When rhombohedral Sc2MgAu4Ga (#166) is calculated with r2SCAN, the unscreened intraband plasma energy is 4.78 eV, the minimum Drude plasma frequency over polarization directions is 4.62 eV, the lowest volume plasmon energy Ep is 11.64 eV, the −ε′/ε″ (633 nm) is 0.77, the solar-weighted absorptance of an optically thick sample is 32 % and the luminous transmittance T_lum for a 10 nm thin film is 38 %.
We ran r2SCAN+rVV10 on cubic Sb (#221) and found that its unscreened intraband plasma energy is 10.77 eV, its lowest volume plasmon energy Ep is 5.17 eV, its −ε′/ε″ (633 nm) is 4.3, its solar-weighted absorptance of an optically thick sample is 7 %, its luminous transmittance T_lum for a 10 nm thin film is 18 % and its absorptive part ε2 of the interband dielectric function averaged from 800 to 2500 nm is 40.
When hexagonal Y3NiPd2In3 (#189) is calculated with r2SCAN, the unscreened intraband plasma energy is 3.76 eV, the minimum Drude plasma frequency over polarization directions is 3.03 eV, the lowest volume plasmon energy Ep is 13.08 eV, the solar-weighted absorptance of an optically thick sample is 44 %, the luminous transmittance T_lum for a 10 nm thin film is 24 % and the width of the energy range where the principal components of Re ε differ in sign is 0.00 eV.
We ran r2SCAN on orthorhombic BaPt5Si2 (#71) and found that its unscreened intraband plasma energy is 4.01 eV, its minimum Drude plasma frequency over polarization directions is 2.95 eV, its lowest volume plasmon energy Ep is 14.93 eV, its −ε′/ε″ (633 nm) is 0.15, its solar-weighted absorptance of an optically thick sample is 42 % and its luminous transmittance T_lum for a 10 nm thin film is 26 %.
We ran r2SCAN+rVV10 on 1T-CrS2 and found that its unscreened intraband plasma energy is 3.56 eV, its minimum Drude plasma frequency over polarization directions is 3.18 eV, its lowest volume plasmon energy Ep is 22.06 eV, its solar-weighted absorptance of an optically thick sample is 59 %, its luminous transmittance T_lum for a 10 nm thin film is 49 % and its width of the energy range where the principal components of Re ε differ in sign is 0.00 eV.
When CaZn2GaSi (I-4m2) is calculated with r2SCAN, the unscreened intraband plasma energy is 5.62 eV, the minimum Drude plasma frequency over polarization directions is 2.27 eV, the lowest volume plasmon energy Ep is 13.79 eV, the −ε′/ε″ (633 nm) is 0.11, the solar-weighted absorptance of an optically thick sample is 39 % and the luminous transmittance T_lum for a 10 nm thin film is 19 %.
When orthorhombic ScMg2Pt (#63) is calculated with r2SCAN, the unscreened intraband plasma energy is 3.95 eV, the minimum Drude plasma frequency over polarization directions is 3.28 eV, the lowest volume plasmon energy Ep is 11.27 eV, the −ε′/ε″ (633 nm) is 0.49, the solar-weighted absorptance of an optically thick sample is 37 % and the luminous transmittance T_lum for a 10 nm thin film is 32 %.
We ran r2SCAN on orthorhombic Mg5Au6 (#71) and found that its unscreened intraband plasma energy is 6.80 eV, its minimum Drude plasma frequency over polarization directions is 5.92 eV, its lowest volume plasmon energy Ep is 7.81 eV, its −ε′/ε″ (633 nm) is 1.6, its solar-weighted absorptance of an optically thick sample is 17 % and its luminous transmittance T_lum for a 10 nm thin film is 23 %.
When orthorhombic Mg4PdGa2 (#65) is calculated with r2SCAN, the unscreened intraband plasma energy is 5.85 eV, the minimum Drude plasma frequency over polarization directions is 4.88 eV, the lowest volume plasmon energy Ep is 12.67 eV, the −ε′/ε″ (633 nm) is 0.72, the solar-weighted absorptance of an optically thick sample is 31 % and the luminous transmittance T_lum for a 10 nm thin film is 24 %.
When Ca2Pd2Pt4P (I4/mmm) is calculated with r2SCAN, the unscreened intraband plasma energy is 3.11 eV, the minimum Drude plasma frequency over polarization directions is 2.99 eV, the lowest volume plasmon energy Ep is 11.29 eV, the solar-weighted absorptance of an optically thick sample is 43 %, the luminous transmittance T_lum for a 10 nm thin film is 27 % and the width of the energy range where the principal components of Re ε differ in sign is 0.00 eV.
We ran r2SCAN on hexagonal Ba2Ir12Si7 (#174) and found that its unscreened intraband plasma energy is 2.07 eV, its minimum Drude plasma frequency over polarization directions is 1.55 eV, its solar-weighted absorptance of an optically thick sample is 45 %, its luminous transmittance T_lum for a 10 nm thin film is 23 %, its width of the energy range where the principal components of Re ε differ in sign is 0.00 eV and its absorptive part ε2 of the interband dielectric function averaged from 800 to 2500 nm is 34.
We ran r2SCAN on Ca2Rh4ZnGa3 (P-4m2) and found that its unscreened intraband plasma energy is 3.71 eV, its minimum Drude plasma frequency over polarization directions is 3.00 eV, its lowest volume plasmon energy Ep is 12.97 eV, its −ε′/ε″ (633 nm) is 0.41, its solar-weighted absorptance of an optically thick sample is 37 % and its luminous transmittance T_lum for a 10 nm thin film is 28 %.
We ran r2SCAN on cubic Nb6IrAu (#200) and found that its unscreened intraband plasma energy is 3.07 eV, its lowest volume plasmon energy Ep is 15.69 eV, its −ε′/ε″ (633 nm) is 0.27, its solar-weighted absorptance of an optically thick sample is 32 %, its luminous transmittance T_lum for a 10 nm thin film is 12 % and its absorptive part ε2 of the interband dielectric function averaged from 800 to 2500 nm is 69.
When tetragonal LaCu2AlSn (#129) is calculated with r2SCAN, the unscreened intraband plasma energy is 4.75 eV, the minimum Drude plasma frequency over polarization directions is 4.21 eV, the lowest volume plasmon energy Ep is 13.35 eV, the −ε′/ε″ (633 nm) is 0.01, the solar-weighted absorptance of an optically thick sample is 43 % and the luminous transmittance T_lum for a 10 nm thin film is 31 %.
We ran r2SCAN on tetragonal V2Co9Al (#123) and found that its unscreened intraband plasma energy is 3.55 eV, its minimum Drude plasma frequency over polarization directions is 2.79 eV, its lowest volume plasmon energy Ep is 13.54 eV, its −ε′/ε″ (633 nm) is 0.22, its solar-weighted absorptance of an optically thick sample is 35 % and its luminous transmittance T_lum for a 10 nm thin film is 13 %.
When tetragonal Ba2PaZrO6 (#123) is calculated with r2SCAN, the unscreened intraband plasma energy is 1.20 eV, the minimum Drude plasma frequency over polarization directions is 0.39 eV, the lowest volume plasmon energy Ep is 0.89 eV, the width of the transparent region above the plasmon frequency is 4.49 eV, the solar-weighted absorptance of an optically thick sample is 86 % and the luminous transmittance T_lum for a 10 nm thin film is 95 %.
We ran r2SCAN on Au3GaSi (Cmcm) and found that its unscreened intraband plasma energy is 4.12 eV, its minimum Drude plasma frequency over polarization directions is 3.11 eV, its lowest volume plasmon energy Ep is 9.19 eV, its −ε′/ε″ (633 nm) is 0.07, its solar-weighted absorptance of an optically thick sample is 45 % and its luminous transmittance T_lum for a 10 nm thin film is 33 %.
We ran r2SCAN on Ti2MoIn (P4/mmm) and found that its unscreened intraband plasma energy is 3.72 eV, its minimum Drude plasma frequency over polarization directions is 3.48 eV, its lowest volume plasmon energy Ep is 14.38 eV, its solar-weighted absorptance of an optically thick sample is 46 %, its luminous transmittance T_lum for a 10 nm thin film is 16 % and its width of the energy range where the principal components of Re ε differ in sign is 0.00 eV.
When SrPtSn (P-62m) is calculated with r2SCAN, the unscreened intraband plasma energy is 3.69 eV, the minimum Drude plasma frequency over polarization directions is 3.12 eV, the lowest volume plasmon energy Ep is 12.81 eV, the −ε′/ε″ (633 nm) is 0.09, the solar-weighted absorptance of an optically thick sample is 47 % and the luminous transmittance T_lum for a 10 nm thin film is 33 %.
When tetragonal Mg2Ir (#140) is calculated with r2SCAN, the unscreened intraband plasma energy is 5.27 eV, the minimum Drude plasma frequency over polarization directions is 4.51 eV, the lowest volume plasmon energy Ep is 7.68 eV, the −ε′/ε″ (633 nm) is 0.19, the solar-weighted absorptance of an optically thick sample is 46 % and the luminous transmittance T_lum for a 10 nm thin film is 41 %.
We ran r2SCAN on hexagonal Dy5Tl3 (#193) and found that its unscreened intraband plasma energy is 1.75 eV, its minimum Drude plasma frequency over polarization directions is 1.60 eV, its lowest volume plasmon energy Ep is 12.69 eV, its solar-weighted absorptance of an optically thick sample is 48 %, its luminous transmittance T_lum for a 10 nm thin film is 29 % and its width of the energy range where the principal components of Re ε differ in sign is 0.00 eV.
When hexagonal Co3InGe2 (#191) is calculated with r2SCAN, the unscreened intraband plasma energy is 2.99 eV, the lowest volume plasmon energy Ep is 15.97 eV, the solar-weighted absorptance of an optically thick sample is 46 %, the luminous transmittance T_lum for a 10 nm thin film is 30 % and the absorptive part ε2 of the interband dielectric function averaged from 800 to 2500 nm is 39.
We ran r2SCAN on tetragonal PdZn2Al (#123) and found that its unscreened intraband plasma energy is 8.05 eV, its minimum Drude plasma frequency over polarization directions is 7.82 eV, its lowest volume plasmon energy Ep is 15.12 eV, its −ε′/ε″ (633 nm) is 0.69, its solar-weighted absorptance of an optically thick sample is 28 % and its luminous transmittance T_lum for a 10 nm thin film is 25 %.
When WMoB (Fmmm) is calculated with r2SCAN, the unscreened intraband plasma energy is 5.88 eV, the minimum Drude plasma frequency over polarization directions is 5.54 eV, the solar-weighted absorptance of an optically thick sample is 40 %, the luminous transmittance T_lum for a 10 nm thin film is 18 %, the width of the energy range where the principal components of Re ε differ in sign is 0.00 eV and the absorptive part ε2 of the interband dielectric function averaged from 800 to 2500 nm is 30.